Computed values

compound  system  theory  remark  forward intrinsic coercive field (maximum-slope estimate from the switching path) [MV/cm]  intrinsic coercive field from max. dE/dP along the path, backward switching [MV/cm]
Hf₀.₅Zr₀.₅O₂:Gd (Pca2₁, 6.25% cation-site substitution, 1.56% of O sites vacant for charge balance)  zero external stress, one special quasi-random Hf₁₅Zr₁₅Gd₂O₆₃ cell, domain-wall-free switching with interchange of the spacer and polar layers  r²SCAN  the same calculation in r2SCAN+rVV10 missed its lab check; real films switch at far lower fields  10.7  7.7
polar o-ZrO₂ with 6.25% of the cations replaced by Ti  (111) film with ε_xx = ε_yy = -2% in the film plane, one Zr₃₀Ti₂O₆₄ SQS supercell, all polar units switched together via the tetragonal phase  r²SCAN  the same calculation in r2SCAN+rVV10 missed its lab check; real films switch at far lower fields  7.0  7.2